| Crystal | Symmetry | Functional | Result |
|---|---|---|---|
| PbHgSSe | R3m, rhombohedral | LDA | density 7.124 g/cm³; mean distance to the nearest neighbour 2.644 Å; lattice constant a 4.176 Å; lattice constant c 24.02 Å; mean distance from the Pb site to its 4 nearest neighbours 2.900 Å |
| Ca2PF | P-3m1, trigonal | r²SCAN | density 2.396 g/cm³; mean distance to the nearest neighbour 2.796 Å; lattice constant a 3.960 Å; lattice constant c 6.641 Å; mean distance from the P site to its 6 nearest neighbours 2.766 Å |